Calculations on MoO6W [No. 6] with PBE (remark: doubtful: it includes the strain energy of another functional's geometry) yield a formation energy of -1.98 eV per atom.